| Compound | Space group | experiment | Functional | Remark | Result |
|---|---|---|---|---|---|
| alpha-bismuth ferrite | - | ordered moment 3.75 μB (R3c, for Fe); BiFeO3 (R3c): saturation magnetisation 0.03213 T (298 K, weak ferromagnetism of thin film, fields up to 10 kOe, VSM) | r2SCAN+U | - | largest local moment 3.90 μB; magnetisation μ0M 0.00 T; E(lowest non-FM order) − E(FM) -210 meV per magnetic atom |
| Mn2B3 | Cmcm | - | DFT-r2SCAN | the magnetic order is undecided | largest local moment 2.79 μB; magnetisation μ0M 0.00 T; abs(P(EF)) 0.00 %; E(lowest non-FM order) − E(FM) -4 meV per magnetic atom |